First-principles data

crystal; space group; case; method; remark; result
4H-SiC; P63mc; interstitial iron atom, 4H polytype, charge +1, spin 3/2, about C3v symmetry, nucleus: Si with 4 C at 1.88 to 1.90 Å, 3.87 Å from the atom with the most spin, mean of 3 alike; r2SCAN on HSE06 geometries; the isotropic part lacks core polarization; "Si-29 contact hyperfine constant -6.48 MHz; anisotropic ²⁹Si hyperfine constant b (A∥ = a + 2b) -0.61 MHz"
interstitial molecular H2 in amorphous indium gallium oxide (In:Ga = 1:5); -; average over void-adjacent sites, EF = EC, referenced to gas-phase H2; HSE06 (relaxed in HSE06); "a learned potential made the glass; not checked against measurements"; E_f(intact H2, q = 0) 0.27 eV
splitting of a free SbFBr2 molecule into neutral SbBr2 and F fragments; -; -; B2GP-PLYP-D3(BJ)//ωB97X-D3(BJ); not checked against measurements; bond strength (BDE, 0 K) 4.50 eV
aqueous conversion of [Si(C9H6NO)(OH)3] (trigonal bipyramidal, singlet, ligand bound by 1 phenolic O and 1 ring N) to [Si(C9H6NO)(OH)3] (tetrahedral, singlet, ligand bound by 1 phenolic O); -; ligand, in any protonation state: 8-hydroxyquinolinate; r2SCAN-D4/SMD//B3LYP-D4 with no outer waters; not checked against measurements; Gibbs energy change under standard-state conditions at 25 °C 0.9 kJ mol⁻¹